[LAK on r²SCAN geometries] low-density a-InGaZnO4 model with ρ = 4.75 g·cm⁻³, O atom (neighbours Ga at 1.86 Å (which has 4 O), Ga at 1.88 Å (3 O), In at 2.15 Å (5 O); 2.36 Å from the defect) at an O vacancy (charge +1; the missing O was bonded to 2 In and 1 Ga; nearest metals Ga at 1.7 Å, In at 2.3 Å, In at 2.3 Å, Ga at 3.3 Å and Zn at 3.3 Å) (remark: a learned potential made the glass; this form is never the stable one in HSE06): Ns↑ − Ns↓ in the atom's PAW sphere = 0.013 electrons, p contribution to the atom's net spin in its projector augmented-wave (PAW) sphere = 0.037 electrons